Computed values

Compound	Symmetry	System	Theory	Remark	Result
substitutional Nb at a top-layer Ni site of the Ni-terminated δ-Ni$_2$Si(100) surface	-	lattice constants ordered b < a < c	RPBE on rescaled rev-vdW-DF2 geometries	the same calculation in rev-vdW-DF2 missed its lab check on pure metals; the clean slab may be magnetic	E$_{sub}$ (Nb from Nb(s), Ni to FM Ni(s)) 1.06 eV
amorphous indium gallium zinc oxide with an atomic ratio of In:Ga:Zn = 1:3:6	-	Ga atom (with a share of the trapped electrons; neighbours O at 1.86, 1.87 and 1.88 Å; nearest metal Zn at 2.58 Å; 1.71 Å from the defect) at an O vacancy with one H 2.9 Å away (charge -1; as H on metal; the missing O was bonded to 1 Ga and 3 Zn; the metals nearest to the vacant site are Zn at 1.7 Å, Ga at 1.7 Å, Zn at 1.7 Å, Zn at 2.6 Å and Zn at 2.9 Å)	r2SCAN meta-GGA	such values missed their lab check; a learned potential made the glass; metals trap two of the electrons, and in HSE06 such forms are almost never as stable as charge +1	C_Q (e²qQ/h) of ⁷¹Ga -7.5 MHz; EFG asymmetry parameter η 0.54
fluorinated ($\bar{1}$11) surface of monoclinic HfO$_2$ with 18.3 F atoms per nm²	-	C atom (bonded to 3 H and N; C-N 1.45 Å; one of 9 alike) of intact adsorbed Ta(NMe2)5, 0.76 nm⁻² coverage	r2SCAN ΔSCF on r2SCAN+rVV10 geometries	not checked against measurements; the surface is metastable, as it has a lower form; a bond of the surface opens	C 1s core-level shift vs. C bonded to 3 H and N in gas-phase Ta(NMe2)5 2.89 eV; initial-state part of the C 1s shift (relative to C bonded to 3 H and N in gaseous Ta(NMe2)5) 3.50 eV; final-state (screening) part of the C 1s shift (relative to C bonded to 3 H and N in gaseous Ta(NMe2)5) -0.61 eV
Nb$_2$N	P$\bar{3}$1m	substitutional Zn impurity at the N site (Zn$_\text{N}$), lowest-energy inequivalent site	PBEsol on r2SCAN geometries	not checked against measurements	dissolution energy of Zn with bulk Zn and N$_2$ as reference states 6.63 eV
GaN (wurtzite), Ca content 8.33% and Sn content 8.33% of cation sites	-	zero stress, single Ga$_{40}$Ca$_4$Sn$_4$N$_{48}$ SQS, lowest-energy unconstrained switching path found, 48 f.u. reversed	DFT (PBEsol)	not checked against measurements	ferroelectric switching energy barrier 91.7 meV per formula unit
reaction Ru(CH2CHCHCH2)(PhEt)* + O* → Ru(CH2CHCHCH2)* + cyclo[C(CH2CH3)(O)CHCHCHCHCH]* on Ru(0001) precovered with 5.0 O per nm²	-	1.59 nm² cell, PhEt: ethylbenzene	RPBE//rev-vdW-DF2	a pose with a barely broken bond is lower; an adsorbed state may be short-lived; the barrier may be far too high, as the path may not begin at the reactant's lowest pose; the barrier may be too low, as DFT didn't follow the whole path; DFT didn't follow the whole path	barrier height from the separately adsorbed reactants 0.89 eV
protonolysis reaction MoBr$_4$(g) + HCOOH(g) → Mo(HCOO)Br$_3$(g) + HBr(g)	-	-	r2SCAN-D4//ωB97X-D3(BJ)	the same calculation in ωB97M-V missed its lab check on activation energies	Δ‡H at 298 K (triplet PES, referenced to separated reactants) 33.0 kJ mol⁻¹
ZrHfO$_4$	Pc	La–N defect pair (La$_\text{Hf}$–N$_\text{O}$), ordered phase of the alloy, minimum-energy defect configuration at each q	HSE06 hybrid DFT	not checked against measurements	formation energy change ΔE$_{form}$ of the defect in charge state 0 for a -1.5% hydrostatic change in cell volume 295 meV; formation energy change ΔE$_{form}$ of the defect in charge state 0 for a +1.5% hydrostatic change in cell volume -285 meV; formation energy at -2% (001) biaxial strain relative to the unstrained crystal, q = 0 359 meV; formation energy at +2% (001) biaxial strain relative to the unstrained crystal, q = 0 -350 meV; formation energy change ΔE$_{form}$ of the defect in charge state 0 (uniaxial stress ∥ [100], -1% strain) 92 meV; formation energy change ΔE$_{form}$ of the defect in charge state 0 (uniaxial stress ∥ [100], +1% strain) -87 meV